Simulation summary

With r2SCAN+rVV10, we obtain for Ru_Ti at the coincidence-site interface between C54 TiSi$_2$(001) and bilayer graphene (substituting for Ti 1.7 Å from the interface plane, one solute atom per 0.59 nm², matched at 1:4 surface cells, rotated by 0.1°, graphene strained by -2.8% and -3.4%, with a the shortest axis and c the longest) (remark: not checked against measurements; an idealized interface, with no sites tried inside the graphene; the solute relaxes over 1 Å off that site) a segregation energy relative to a substitutional site in bulk TiSi$_2$ (negative = favorable segregation) of 0.22 eV.
Calculations on Mn substituting for Ti at the (113) twin boundary in C54 TiSi2 (substituting on the most open Ti site, one solute atom per 0.72 nm², with a the shortest axis and c the longest) with r²SCAN (remark: not checked against measurements) yield a segregation energy relative to a substitutional site in bulk TiSi$_2$ (negative = favorable segregation) of -0.43 eV.